Simulation summary

With HISS, we obtain for a Ge dangling bond bonded to two Si atoms and one Ge atom near the interface between SiO2 and fully relaxed Si0.75Ge0.25(001) (0.9 Å into the Si0.75Ge0.25 from interface 1, total charge 0, reaction: Ge• + H2 → Ge-H + H) (remark: one path at one site in one model; the released atom ends up bonded, not free; an end point may not be fully relaxed; the same calculation in HSE06 missed its lab check) an energy of the initial state with respect to the neutral dangling bond plus free H2 of 0.04 eV, a transition-state energy, ETS, with the bare neutral dangling bond and H2 in the gas phase as the energy zero of 1.39 eV, an energy of the reaction-path end point relative to the neutral dangling bond and H2 at infinite separation of 0.85 eV and a ΔE_rxn (separated reactants → separated products) of 1.19 eV. Calculations on an O₂Si≡Si• centre near the SiO2/Si(111) interface (1.4 Å into the amorphous SiO2 from interface 1, total charge 0, reaction: Si• + H2 → Si-H + H) with HSE06 (remark: one path at one site in one model; the released atom ends up bonded, not free; an end point may not be fully relaxed; this method missed its lab check) yield an energy of the initial state with respect to the neutral dangling bond plus free H2 of 0.12 eV and a ΔE_rxn (separated reactants → separated products) of 0.71 eV. Calculations on a Si dangling bond back-bonded to two Si atoms and one O atom near the interface of a Si(001)/SiO2/La-doped HfO2 stack (0.4 Å into the Si from interface 4, the lower (001) face of Si against SiO2, total charge 0, reaction: Si• + H2 → Si-H + H) with HISS (remark: one path at one site in one model; the released atom ends up bonded, not free; the same calculation in HSE06 missed its lab check) yield an energy of the initial state with respect to the neutral dangling bond plus free H2 of -0.01 eV, a transition-state energy, ETS, with the bare neutral dangling bond and H2 in the gas phase as the energy zero of 1.03 eV, an energy of the reaction-path end point relative to the neutral dangling bond and H2 at infinite separation of -0.70 eV and a ΔE_rxn (separated reactants → separated products) of 0.81 eV. Calculations on an unsaturated bond on a Ga atom bonded to three N atoms, close to the interface of Si3N4 on GaN(1-100) (0.7 Å into the GaN from interface 1, total charge 0, reaction: Ga• + H2 → Ga-H + H) with HSE06 (remark: one path at one site in one model; not checked against measurements) yield an energy of the initial state with respect to the neutral dangling bond plus free H2 of 0.60 eV and a ΔE_rxn (separated reactants → separated products) of 1.53 eV. Calculations on a Ge dangling bond back-bonded to three Ge atoms near the GeO2/Ge(001) interface (model 2) (0.2 Å into the Ge from interface 2, total charge 0, reaction: Ge• + H2 → Ge-H + H) with r2SCAN+rVV10 (remark: one path at one site in one model; the released atom ends up bonded, not free; not checked against measurements) yield an energy of the initial state with respect to the neutral dangling bond plus free H2 of 0.07 eV, a transition-state energy, ETS, with the bare neutral dangling bond and H2 in the gas phase as the energy zero of 1.48 eV, an energy of the reaction-path end point relative to the neutral dangling bond and H2 at infinite separation of 0.23 eV and a ΔE_rxn (separated reactants → separated products) of 1.61 eV. Calculations on a C dangling bond (backed by three C) near the interface of SiO2 on diamond(111) (0.8 Å into the diamond from interface 2, total charge 0, reaction: C• + H2 → C-H + H) with LC-ωPBE (remark: one path at one site in one model; not checked against measurements) yield an energy of the initial state with respect to the neutral dangling bond plus free H2 of 0.74 eV, a transition-state energy, ETS, with the bare neutral dangling bond and H2 in the gas phase as the energy zero of 0.89 eV, an energy of the reaction-path end point relative to the neutral dangling bond and H2 at infinite separation of 0.42 eV and a ΔE_rxn (separated reactants → separated products) of -0.05 eV. Calculations on a dangling bond on an N atom bonded to three Ga, near SiO2/polar-GaN interfaces (0.9 Å into the GaN from interface 2, the N face, (000-1), of GaN against SiO2, total charge 0, reaction: N• + H2 → N-H + H) with HISS (remark: one path at one site in one model; not checked against measurements) yield an energy of the initial state with respect to the neutral dangling bond plus free H2 of 0.01 eV, an energy of the reaction-path end point relative to the neutral dangling bond and H2 at infinite separation of -0.47 eV and a ΔE_rxn (separated reactants → separated products) of -0.48 eV. Calculations on a Si dangling bond (three O back bonds) near the interface of SiO2 with the polar faces of 4H-SiC (4.6 Å into the amorphous SiO2 from interface 1, the Si face, (0001), of 4H-SiC against SiO2, total charge 0, reaction: Si• + H2 → Si-H + H) with r2SCAN+rVV10 (remark: one path at one site in one model; the same calculation in HSE06 missed its lab check) yield an energy of the initial state with respect to the neutral dangling bond plus free H2 of -0.10 eV, a transition-state energy, ETS, with the bare neutral dangling bond and H2 in the gas phase as the energy zero of 0.35 eV, an energy of the reaction-path end point relative to the neutral dangling bond and H2 at infinite separation of 0.25 eV and a ΔE_rxn (separated reactants → separated products) of 0.39 eV.